Task: estimate the r2SCAN ΔSCF on r2SCAN+rVV10 geometries result for a surface Hf atom (bonded to 6 O, and to N of the adsorbate; 3.2 Å below the adsorbate-free surface's top heavy atom) beside intact adsorbed BuNH2 on HfO₂ (amorphous, 6.7 surface OH per nm²) (surface coverage 0.84 nm⁻²) (remark: its lab check passed, but had no case like this; one small patch, and a learned potential made the glass; less sure for a transition metal in a compound).
Answer: core-level Hf 4f7/2 binding-energy shift (relative to the substrate's own line) 0.21 eV, initial-state part of the Hf 4f7/2 shift (relative to the substrate's own line) 0.13 eV and final-state (screening) part of the Hf 4f7/2 shift (relative to the substrate's own line) 0.08 eV

Task: estimate the HSE06 ΔSCF on r2SCAN+rVV10 geometries result for a Hf atom (in C9H24HfN3; bonded to 3 N, and to 2 O of the surface) of the adsorbed product of the step O-H* + Hf(NEtMe)4 → O-Hf(NEtMe)3* + HNEtMe on α-cristobalite SiO₂(101) surface with 4.9 single silanol groups per nm² (surface coverage 0.61 nm⁻²) (remark: not checked against measurements; the product may have lower forms; less sure for a transition metal in a compound).
Answer: core-level Hf 4f7/2 binding-energy shift (relative to Hf bonded to 4 N in gaseous Hf(NEtMe)4) 0.79 eV

Task: estimate the r2SCAN ΔSCF on r2SCAN+rVV10 geometries result for a Hf atom (bonded to 4 Cl, and to 2 N of the surface) of intact adsorbed HfCl4 on Si(100)(2×1) with 0.5 ML NH₂ and 0.5 ML H paired on each dimer, with NH₂ confined to one side of the row (surface coverage 0.85 nm⁻²) (remark: not checked against measurements; less sure, as electrons probably drifted into a level that the hole pulls down; less sure for a transition metal in a compound).
Answer: core-level Hf 4f7/2 binding-energy shift (relative to Hf bonded to 4 Cl in gaseous HfCl4) -3.05 eV and final-state (screening) part of the Hf 4f7/2 shift (relative to Hf bonded to 4 Cl in gaseous HfCl4) -1.48 eV

Task: estimate the r2SCAN ΔSCF on r2SCAN+rVV10 geometries result for a Hf atom (bonded to 4 I, and to 3 Ru of the surface) of intact adsorbed HfI4 on bare Ru(0001) (coverage 0.99 per nm²) (remark: not checked against measurements; partly dissociated, with a bond stretched by over 18%; less sure for a transition metal in a compound).
Answer: core-level Hf 4f7/2 binding-energy shift (relative to Hf bonded to 4 I in gaseous HfI4, after adding the adsorbate-free surface's work function) -3.14 eV, initial-state part of the Hf 4f7/2 shift (relative to Hf bonded to 4 I in gaseous HfI4, after adding the adsorbate-free surface's work function) -0.64 eV and final-state (screening) part of the Hf 4f7/2 shift (relative to Hf bonded to 4 I in gaseous HfI4, after adding the adsorbate-free surface's work function) -2.50 eV

Task: estimate the r2SCAN ΔSCF on r2SCAN+rVV10 geometries result for a Hf atom (bonded to 3 N and 5 C) of intact adsorbed HfCp(NMe2)3 on clean Rh(111) (surface coverage 1.01 nm⁻²) (remark: not checked against measurements; less sure for a transition metal in a compound).
Answer: core-level Hf 4f7/2 binding-energy shift (relative to Hf bonded to 3 N and 5 C in gaseous HfCp(NMe2)3, after adding the adsorbate-free surface's work function) 0.62 eV, initial-state part of the Hf 4f7/2 shift (relative to Hf bonded to 3 N and 5 C in gaseous HfCp(NMe2)3, after adding the adsorbate-free surface's work function) 2.89 eV and final-state (screening) part of the Hf 4f7/2 shift (relative to Hf bonded to 3 N and 5 C in gaseous HfCp(NMe2)3, after adding the adsorbate-free surface's work function) -2.27 eV

Task: estimate the PBEsol ΔSCF on r2SCAN+rVV10 geometries result for a Hf atom (bonded to 4 Cl, and to 2 N of the surface) of intact adsorbed HfCl4 on NH₂/H-terminated AlN(10-10) (one NH₂ on each top-layer Al, one H on each top-layer N) (surface coverage 1.08 nm⁻²) (remark: not checked against measurements; less sure for a transition metal in a compound).
Answer: core-level Hf 4f7/2 binding-energy shift (relative to Hf bonded to 4 Cl in gaseous HfCl4) -3.30 eV

Q: What does HSE06 ΔSCF on r2SCAN+rVV10 geometries give for a Hf atom (bonded to 4 I, and to 2 N of the surface) of intact adsorbed HfI4 on amorphous Si₃N₄ with areal densities of 4.3 × 10¹⁴ NH₂/cm² and 4.3 × 10¹⁴ NH/cm² (surface coverage 0.86 nm⁻²) (remark: not checked against measurements; one small patch, and a learned potential made the glass; the surface is metastable, as it has a lower form; at best metastable, as a reacted form is lower; less sure, as electrons probably drifted into a level that the hole pulls down; less sure for a transition metal in a compound)?
A: The core-level Hf 4f7/2 binding-energy shift (relative to Hf bonded to 4 I in gaseous HfI4) is -2.39 eV.